We ran transition-state theory on RPBE on a lone Ti adatom at a step of Ni(100) whose edge runs along a close-packed row (remark: the same calculation in r2SCAN+rVV10 missed its lab check on barriers) and found that its on-terrace surface-diffusion hopping rate per path at 25 °C is 53 s⁻¹, its on-terrace surface-diffusion hopping rate per path at 100 °C is 7700 s⁻¹, its on-terrace surface-diffusion hopping rate per path at 250 °C is 2.2e+06 s⁻¹ and its on-terrace surface-diffusion hopping rate per path at 400 °C is 5.2e+07 s⁻¹.